DFT results

Crystal  Case  Functional  Remark  Result
a single Pt adatom on Si(111), with one H on each top Si atom  -  transition-state theory on r2SCAN+rVV10  this method missed its lab check on barriers; it lies within the top layers, so is no ordinary adatom; the saddle lies beneath the surface  rate per path of hopping in the easiest direction (25 °C) 30000 s⁻¹; rate per path of hopping in the easiest direction (100 °C) 1.2e+06 s⁻¹; rate per path of hopping in the easiest direction (250 °C) 8.4e+07 s⁻¹; rate per path of hopping in the easiest direction (400 °C) 8.7e+08 s⁻¹
hydroxylated monoclinic HfO2(-111), with 2.3 terminal OH and 2.3 bridging OH per nm²  surface O atom (bonded to 3 Hf, and to Sn of the adsorbate; 1.3 Å below the adsorbate-free surface's top heavy atom) beside the adsorbed product of the step O-H* + Sn(NMe2)4 → O-Sn(NMe2)3* + HNMe2, coverage 0.76 per nm²  r2SCAN+rVV10  the product may have lower forms  shortest bond length O-Hf 2.19 Å; longest bond length O-Hf 2.26 Å; bond length O-Sn (to the adsorbate) 2.24 Å
monoclinic zirconium oxide  O_i–Cl_O center, charge -2, spin 1/2, on the O site with 3 Zr at a mean 2.09 Å, about C1 symmetry, nucleus: Cl with 4 Zr at 2.46 to 2.79 Å and 6 O at 2.52 to 2.81 Å, part of the defect, 2.48 Å from the atom with the most spin  r2SCAN on HSE06 geometries  -  quadrupole coupling eQVzz/h of ³⁵Cl 11.0 MHz; net spin on the atom (in its Voronoi cell) 0.015 electrons
[Ce(C2F3O2)(H2O)8]²⁺ dissolved in water  tricapped trigonal prismatic, doublet, ligand bound by 1 carboxyl O; ligand, in any protonation state: trifluoroacetate  ωB97M-V/SMD//B3LYP-D4 with no outer waters  -  HOMO energy -9.191 eV; LUMO energy (may be a diffuse state) 0.251 eV; continuum solvation energy -972.3 kJ/mol; dipole moment (about the center of mass) 23.72 D
bare 4H-SiC(11-20)  O atom (bonded to H and C) of intact adsorbed acetylacetone (enol), coverage 0.93 per nm²  r2SCAN+rVV10  at best metastable, as a reacted form is lower  bond length O-H 0.98 Å; bond length O-C 1.44 Å; height above the adsorbate-free surface's top heavy atom 2.0 Å
amorphous In-Ga oxide (In:Ga = 3:1)  O atom (neighbours Ga at 1.93 Å (which has 6 O), Ga at 1.98 Å (5 O), In at 2.24 Å (6 O), In at 2.27 Å (6 O)), defect-free, quenched sample 8, 1 eV broadening, energy scale calibrated to ZnO's measured peak  r2SCAN with a full core hole  not checked against measurements; a learned potential made the glass  peak cross-section of the O K-edge absorption (1st of 3 peaks) 1.11 Mb; peak cross-section of the O K-edge absorption (2nd of 3 peaks) 0.80 Mb; peak cross-section of the O K-edge absorption (3rd of 3 peaks) 0.84 Mb
anatase-type TiO2 doped with 1 Ti-site Pb and 2 O-site F per 16 formula units  space group P-4m2, lowest-energy configuration sampled, fully relaxed at zero pressure, a ≤ b in the parent anatase frame, single domain, strain held fixed, 0 K  r2SCAN+rVV10 with PBEsol's Born charges and ε∞  this method missed its lab check  mean static permittivity 42.1; static permittivity along a 49.8; static permittivity along b 49.8; static permittivity along c 26.6
added Ir atom in a-ZrSiO4  charge state q = +1, electron chemical potential at midgap, average over the cells' most stable sites  HSE06 on r2SCAN geometries  not checked against measurements; a learned potential made the glass  solution energy (against a free Ir atom) -3.99 eV